Simulation summary

AlCd (R-3m) / PBE (remark: doubtful) / mean Fermi velocity: 13.46 10⁵ m/s